Computed values

A neutral Pd-on-Hf antisite in HfPd4In3 (I4/mmm) (32-atom cell, from the pure elements) was studied in PBEsol (remark: doubtful), where its energy of formation equals 1.08 eV.
BaGe2Ni3 (P6_3/mmc) was studied in PBEsol, where its DOS within ~0.4 eV of E_F equals 0.656 states/eV per atom.
The (001) surface of NNbTa (P2_1/m) (10.8 Å thin film) was studied in PBEsol, where its calculated VBM–CBM gap equals 0.00 eV.
Rhenium at the molybdenum position (Re_Mo) (next to 3 S and 3 Se) in MoSSe (P3m1) (1 in every 12 substituted) was studied in LDA (remark: doubtful), where its total magnetization of the cell equals 0.000 μB and its largest local magnetic moment (spin contribution) equals 0.000 μB.
Within r2SCAN, the (100) surface of CMn2Sc2Si2 (I4/mmm) (9.4 Å thin film) (remark: doubtful) is found to have a film thickness t from the outermost nuclear positions of 8.106 Å.
C2Mn2Sc (Fddd) was studied in HSE06, where its formation energy from the elements equals 0.35 eV atom⁻¹.
Within MS2, a sheet of 1T-HfS2 (P-3m1) (2 layers) is found to have a calculated minimum direct band gap of 2.247 eV.
Within r2SCAN, cobalt at the gallium position (Co_Ga) in Ga3Ge2NbO14Sr3 (P321) (1 in every 6 substituted) (remark: doubtful: two programs disagree under PBEsol) is found to have a total magnetization of the cell of 4 μB and a largest local magnetic moment (spin contribution) of 2.926 μB.